r²SCAN+rVV10 run on cubic BP(110) covered by tetragonal FePd(100) finished: minimum distance across the interface d_min = 2.05 Å, interfacial dipole = -1.46 eV
r²SCAN+rVV10 run on cubic ZrIr3(111) covered by face-centered cubic Al(111) finished: ideal work of separation (W_sep) = 4.94 J/m², minimum distance across the interface d_min = 2.51 Å, contact potential difference = -0.736 eV
r²SCAN+rVV10 with HSE06 band edges run on P63/mmc WS2(0001) on I-42d CuBSe2(101) finished: ΔEv (film relative to the substrate) = -0.475 eV, ΔEc (film relative to the substrate) = -1.32 eV
r²SCAN with hybrid band edges run on GaN/a-AlPrO3 interface (remark: a learned potential made the glass; this method failed a lab check: barrier for electrons; 4f levels left out) finished: conduction band offset (insulator relative to the semiconductor) = 1.93 eV
r²SCAN+rVV10 run on P42/mnm MgTa2O6(100) on Fm-3m CaO(100) finished: ideal work of separation (W_sep) = 0.658 J/m², minimum distance across the interface d_min = 1.97 Å, interfacial dipole = 2.20 eV
r²SCAN+rVV10 run on hexagonal BN(0001) covered by cubic InAs(110) finished: ideal work of separation (W_sep) = 0.231 J/m², minimum distance across the interface d_min = 3.45 Å, interfacial dipole = 0.256 eV
r²SCAN+rVV10 run on monoclinic Cu6Sn5(001) covered by bct In(001), coincidence cell 4 finished: ideal work of separation (W_sep) = 1.51 J/m², minimum distance across the interface d_min = 2.59 Å, contact potential difference = -0.429 eV
r²SCAN+rVV10 run on GaAlP2 (P-4m2), (100) surface finished: specific surface energy = 1.12 J/m²
r²SCAN with HSE06 band edges run on AlSb(110)–Ti2AlC interface (remark: this method failed a lab check: a barrier's change between two contacts on one III–V crystal; this method failed a lab check: a barrier's change between two nitrides or other such compounds on Si or Ge) finished: Schottky barrier to the conduction band = 0.676 eV, Schottky barrier to the valence band = 0.895 eV
r²SCAN+rVV10 run on cubic Si(110) covered by cubic RbF(100), coincidence cell 3 finished: ideal work of separation (W_sep) = 0.228 J/m², minimum distance across the interface d_min = 1.77 Å, interfacial dipole = -2.76 eV
r²SCAN+rVV10 with HSE06 band edges run on orthorhombic CaSnO3(010) covered by hexagonal NiAs(10-11) (remark: this method failed a lab check: a barrier's change between two metals on one substrate) finished: Schottky barrier to the conduction band = 1.17 eV, Schottky barrier to the valence band = 3.04 eV
r²SCAN+rVV10 run on cubic InAs(100) covered by tetragonal CuMnAs(001) finished: minimum distance across the interface d_min = 2.40 Å, interfacial dipole = -1.00 eV
r²SCAN+rVV10 with HSE06 band edges run on cubic BaSe(100) covered by monoclinic Pt3Si(110) (remark: this method failed a lab check: a barrier's change between two metals on one substrate) finished: Schottky barrier to the conduction band = 0.845 eV, Schottky barrier to the valence band = 1.82 eV
DFT-r2SCAN run on LaRh6Sb4 (P-6m2), partner: MgO(001) finished: Wad on MgO(001) (r2SCAN) = 0.33 J/m², r2SCAN adhesion-to-cohesion ratio on the (001) surface of MgO = 0.12
r²SCAN+rVV10 run on palmierite-type Ba3P2O8(0001) covered by face-centered cubic Rh(111), coincidence cell 2 finished: minimum distance across the interface d_min = 3.03 Å, interfacial dipole = 1.69 eV
r²SCAN+rVV10 run on cubic GaAs(111)B covered by cubic CeO2(111), coincidence cell 2 finished: ideal work of separation (W_sep) = 1.04 J/m², minimum distance across the interface d_min = 1.79 Å, interfacial dipole = -0.433 eV
r²SCAN+rVV10 with HSE06 band edges run on cubic RbF(100) deposited on cubic ScNiSb(100) finished: ΔEv (film relative to the substrate) = -5.81 eV, ΔEc (film relative to the substrate) = 1.57 eV
r²SCAN+rVV10 run on tetragonal InGaAs2(100) [zincblende (110)] covered by monoclinic ZrS3(001) finished: ideal work of separation (W_sep) = 0.256 J/m², minimum distance across the interface d_min = 3.29 Å, interfacial dipole = -0.0283 eV
r²SCAN+rVV10 with HSE06 band edges run on tetragonal Ag4SiO4(110) deposited on rhombohedral Al2O3(01-12) finished: ΔEv (film relative to the substrate) = 1.42 eV, ΔEc (film relative to the substrate) = -4.98 eV
r²SCAN+rVV10 run on monoclinic NbTe2(20-1) covered by face-centered cubic Pt(111) finished: ideal work of separation (W_sep) = 1.66 J/m², minimum distance across the interface d_min = 2.56 Å, contact potential difference = 0.818 eV
r²SCAN+rVV10 run on 1L-BiOI/1L-WSi2N4 finished: interlayer adhesion energy = 15.6 meV/Å^2, interlayer separation = 3.52 Å, interfacial dipole = 0.0541 eV
r²SCAN+rVV10 run on tetragonal Cu2ZnSnSe4(100) covered by face-centered cubic Al(100) (remark: this method failed a lab check: work of separation) finished: ideal work of separation (W_sep) = 1.26 J/m²
r²SCAN+rVV10 run on Ni(001) on TaN(10−10) (tungsten carbide structure) finished: separation work = 3.05 J/m², work of adhesion (capped at twice the metal surface energy) = 3.05 J/m², Young contact angle θY = 87.4 deg, interface spacing = 1.82 Å
r²SCAN+rVV10 run on V6Ga2H (I4/mmm) finished: interfacial adhesion work W_adh with Zn(0001) at the r²SCAN+rVV10 level = 3.32 J/m²